{"compound": "Cu1 La2 Sn6", "space_group": "Amm2", "method": "PBEsol", "density of states within about 0.2 eV of the Fermi level [states/eV per atom]": 0.257}
{"compound": "B4 Cr1 W3", "space_group": "Imm2", "system": "[100] axis strained uniaxially by +0.75%", "method": "r2SCAN", "density of states within about 0.2 eV of the Fermi level [states/eV per atom]": 0.402, "energy relative to the unstrained cell [meV/atom]": 0.792, "uniaxial stress, positive in tension [GPa]": 3.432}
{"compound": "Ag1 Zn1 Zr1", "space_group": "P-62m", "system": "+2.4% shear, axes [0001] and [1-100]", "method": "BEEF-vdW", "density of states within about 0.2 eV of the Fermi level [states/eV per atom]": 0.854, "energy relative to the unstrained cell [meV/atom]": 1.124, "shear stress [GPa]": 0.852}
{"compound": "Ni3 Ta2", "space_group": "P4/nmm", "system": "(001) plane strained biaxially by -0.5%", "method": "PBEsol", "density of states within about 0.2 eV of the Fermi level [states/eV per atom]": 0.496, "energy relative to the unstrained cell [meV/atom]": 0.804, "mean in-plane stress, positive in tension [GPa]": -1.894}
{"compound": "Rb2NbBr2I4", "space_group": "I4/mmm", "method": "WC", "remark": "doubtful: a missing or small moment may come from starting with too little spin, or none", "density of states within about 0.2 eV of the Fermi level [states/eV per atom]": 1.037}
{"compound": "Y2Fe2In", "space_group": "Cmmm", "system": "-0.8% biaxial strain in the (010) plane", "method": "optPBE-vdW", "density of states within about 0.2 eV of the Fermi level [states/eV per atom]": 0.991, "energy relative to the unstrained cell [meV/atom]": 1.271, "mean in-plane stress, positive in tension [GPa]": -1.120}
{"compound": "Ag1 Au2 Ba4 Bi1", "space_group": "R-3m", "system": "same cell size and shape as Ca₄AgAu₂Bi", "method": "PBEsol", "density of states within about 0.2 eV of the Fermi level [states/eV per atom]": 0.424}
{"compound": "beta-molybdenum digermanide", "space_group": "I4/mmm", "system": "[110] axis strained uniaxially by +1.6%", "method": "LDA (VWN)", "density of states within about 0.2 eV of the Fermi level [states/eV per atom]": 0.240, "mean Fermi velocity [10⁵ m/s]": 3.788}
{"compound": "MoPt5", "space_group": "P4/mmm", "system": "on the lattice of CrPt5", "method": "optB86b-vdW", "density of states within about 0.2 eV of the Fermi level [states/eV per atom]": 1.142}
{"compound": "N1 Sn2 Zn1", "space_group": "P6₃/mmc", "system": "same cell size and shape as Ti₂ZnN", "method": "MS0", "density of states within about 0.2 eV of the Fermi level [states/eV per atom]": 0.309}
{"compound": "Mo2 N1 O5 Sr2", "space_group": "P4/mmm", "method": "LDA", "density of states within about 0.2 eV of the Fermi level [states/eV per atom]": 0.242}
{"compound": "Co3 Ru1 W2", "space_group": "R-3m", "method": "SCAN", "density of states within about 0.2 eV of the Fermi level [states/eV per atom]": 0.832, "spin polarisation near the Fermi level [%]": -17.39, "largest spin moment on one atom [μB]": 1.638}
{"compound": "Rb2N2F", "space_group": "C2/m", "method": "r2SCAN", "density of states within about 0.2 eV of the Fermi level [states/eV per atom]": 0.483}
{"compound": "Co2 Ge2 Ni1", "space_group": "P4/mbm", "system": "same cell size and shape as PdCo₂Ge₂", "method": "PBEsol", "density of states within about 0.2 eV of the Fermi level [states/eV per atom]": 0.757}
{"compound": "SrZrSb", "space_group": "I4/mmm", "system": "+2.4% biaxial strain in the (001) plane", "method": "PBEsol", "density of states within about 0.2 eV of the Fermi level [states/eV per atom]": 1.039, "energy relative to the unstrained cell [meV/atom]": 9.839, "mean in-plane stress, positive in tension [GPa]": 2.180}
{"compound": "ruthenium sesquioxide", "space_group": "C2/m", "method": "N12", "density of states within about 0.2 eV of the Fermi level [states/eV per atom]": 0.523}
{"compound": "Nb2Cr3Fe", "space_group": "R-3m", "method": "LDA", "density of states within about 0.2 eV of the Fermi level [states/eV per atom]": 1.610, "largest spin moment on one atom [μB]": 0.000}
{"compound": "Sr2TiBiO6", "space_group": "R-3", "method": "AM05", "density of states within about 0.2 eV of the Fermi level [states/eV per atom]": 0.240}
{"compound": "BaAg2SnSSe3", "space_group": "Cm", "method": "LDA", "density of states within about 0.2 eV of the Fermi level [states/eV per atom]": 0.030}
{"compound": "Co1 Rh1", "space_group": "P-3m1", "method": "PBEsol+SOC", "density of states within about 0.2 eV of the Fermi level [states/eV per atom]": 1.300, "largest spin moment on one atom [μB]": 1.705, "largest orbital moment on one atom, in size [μB]": 0.086}
{"compound": "ordered CdS₀.₂₅Se₀.₅Te₀.₂₅", "space_group": "P4/mmm", "method": "SG4", "density of states within about 0.2 eV of the Fermi level [states/eV per atom]": 0.180, "shear modulus (Hill average) [GPa]": 30.15, "Young's modulus (Hill average) [GPa]": 78.93, "elastic constant C11 [GPa]": 106.1, "elastic constant C12 [GPa]": 60.24, "elastic constant C13 [GPa]": 41.08}
{"compound": "Cu2 Sn1 Zr1", "space_group": "P6₃/mmc", "method": "LDA", "density of states within about 0.2 eV of the Fermi level [states/eV per atom]": 0.254}
{"compound": "Ni1 P2 W1", "space_group": "P6₃/mmc", "method": "LDA", "density of states within about 0.2 eV of the Fermi level [states/eV per atom]": 0.249}
{"compound": "Cr1 Mn1 Ni6", "space_group": "P4/mmm", "method": "PBEsol+SOC", "density of states within about 0.2 eV of the Fermi level [states/eV per atom]": 1.073, "largest spin moment on one atom [μB]": 3.212, "largest orbital moment on one atom, in size [μB]": 0.020}
{"compound": "molybdenum monocarbide", "space_group": "F-43m", "method": "LDA", "density of states within about 0.2 eV of the Fermi level [states/eV per atom]": 0.628, "mean Fermi velocity [10⁵ m/s]": 3.644}
{"compound": "In1 N2 S1 Ti4", "space_group": "P-6m2", "method": "MVS", "density of states within about 0.2 eV of the Fermi level [states/eV per atom]": 0.518}
{"compound": "zirconium monogermanide", "space_group": "P6₃/mmc", "method": "TM", "density of states within about 0.2 eV of the Fermi level [states/eV per atom]": 0.408, "mean Fermi velocity [10⁵ m/s]": 4.323}
{"compound": "Ir5GaAl4", "space_group": "P4/mmm", "system": "+4.5% shear strain between [110] and [001]", "method": "optB86b-vdW", "density of states within about 0.2 eV of the Fermi level [states/eV per atom]": 0.309}
{"compound": "ZrTiTa2N4", "space_group": "Pmm2", "method": "r2SCAN", "density of states within about 0.2 eV of the Fermi level [states/eV per atom]": 0.342}
{"compound": "Zr2Zn3Al3", "space_group": "Pmmm", "system": "-0.75% biaxial strain in the (100) plane", "method": "r2SCAN", "density of states within about 0.2 eV of the Fermi level [states/eV per atom]": 0.280, "energy relative to the unstrained cell [meV/atom]": 1.497, "mean in-plane stress, positive in tension [GPa]": -1.829}
{"compound": "C1 Co1 Mn2 Zn1", "space_group": "P4/mmm", "method": "SCAN", "density of states within about 0.2 eV of the Fermi level [states/eV per atom]": 0.455, "spin polarisation near the Fermi level [%]": -19.98, "largest spin moment on one atom [μB]": 3.326}
{"compound": "A15 V₃Au", "system": "[001] axis strained uniaxially by +1%", "method": "HSEsol", "density of states within about 0.2 eV of the Fermi level [states/eV per atom]": 0.629}